Q: What does r²SCAN+U give for MnCr2TiO6 in R3?
A: The nearest neighbours (Ti–O) is 1.91 Å, the nearest neighbours (Cr–O) is 1.96 Å and the nearest neighbours (Mn–O) is 2.05 Å.

Task: estimate the r²SCAN+U result for tetragonal RbPu$_{2}$Br$_{5}$ (rubidium plutonium bromide) in I4/mcm.
Answer: nearest neighbours (Pu–Br) 3.06 Å and nearest neighbours (Rb–Br) 3.64 Å

Task: estimate the r2SCAN result for monoclinic Ba$_{2}$CrPaS$_{6}$ (barium chromium protactinium sulfide) in P2$_{1}$/c.
Answer: nearest neighbours (Cr–S) 2.42 Å, nearest neighbours (Pa–S) 2.61 Å and nearest neighbours (Ba–S) 3.20 Å

Q: What does r2SCAN give for cubic LiTaO$_{3}$ (lithium tantalum oxide) in P2$_{1}$3?
A: The nearest neighbours (Ta–O) is 1.94 Å and the nearest neighbours (Li–O) is 2.03 Å.

Q: What does r²SCAN+rVV10 give for orthorhombic BaYb$_{2}$Se$_{4}$ (barium ytterbium selenide) in Pnma?
A: The nearest neighbours (Yb–Se) is 2.80 Å and the nearest neighbours (Ba–Se) is 3.30 Å.

Task: estimate the r²SCAN+rVV10 result for monoclinic C$_{8}$H$_{12}$N$_{6}$NiO$_{2}$S$_{2}$ in P2$_{1}$/c.
Answer: nearest neighbours (C–H) 1.09 Å, nearest neighbours (C–N) 1.17 Å, nearest neighbours (O–S) 1.53 Å and nearest neighbours (Ni–N) 2.03 Å

Q: What does r²SCAN+rVV10 give for monoclinic Cs$_{2}$NpBr$_{4}$F$_{2}$ in C2/m?
A: The nearest neighbours (Np–F) is 2.09 Å, the nearest neighbours (Np–Br) is 2.80 Å and the nearest neighbours (Cs–F) is 3.03 Å.

Task: estimate the r2SCAN result for TbYCu2O4 in P-3m1.
Answer: nearest neighbours (Cu–O) 1.81 Å, nearest neighbours (Tb–O) 2.29 Å and nearest neighbours (Y–O) 2.29 Å

Q: What does r2SCAN give for LaAu5 in P6/mmm?
A: The nearest neighbours (Au–Au) is 2.78 Å and the nearest neighbours (La–Au) is 3.21 Å.

Q: What does r2SCAN give for tetragonal PdPt$_{5}$ intermetallic in P4/mmm?
A: The nearest neighbours (Pd–Pt) is 2.78 Å and the nearest neighbours (Pt–Pt) is 2.78 Å.

Q: What does r2SCAN give for tetragonal PuSn$_{2}$ intermetallic in I4$_{1}$/amd?
A: The nearest neighbours (Pu–Sn) is 3.18 Å and the nearest neighbours (Sn–Sn) is 3.22 Å.

Q: What does r²SCAN+rVV10 give for monoclinic Nd$_{12}$C$_{6}$I$_{17}$ in C2/c?
A: The nearest neighbours (C–C) is 1.38 Å, the nearest neighbours (Nd–C) is 2.30 Å and the nearest neighbours (Nd–I) is 3.03 Å.

Task: estimate the r²SCAN+U+rVV10 result for orthorhombic Tl$_{2}$VCl$_{3}$F in Immm.
Answer: nearest neighbours (V–F) 2.05 Å, nearest neighbours (V–Cl) 2.50 Å and nearest neighbours (Tl–Cl) 3.17 Å

Q: What does r2SCAN give for orthorhombic CaMg$_{4}$Pd intermetallic in Pmma?
A: The nearest neighbours (Mg–Pd) is 2.67 Å and the nearest neighbours (Ca–Pd) is 3.02 Å.

Q: What does r2SCAN give for hexagonal CeNiAsH$_{2}$ in P6$_{3}$/mmc?
A: The nearest neighbours (Ni–H) is 1.57 Å, the nearest neighbours (Ni–As) is 2.39 Å and the nearest neighbours (Ce–H) is 2.45 Å.

Q: What does r2SCAN give for Na4PbPd3O8 in C2/m?
A: The nearest neighbours (Pd–O) is 2.03 Å, the nearest neighbours (Pb–O) is 2.15 Å and the nearest neighbours (Na–O) is 2.27 Å.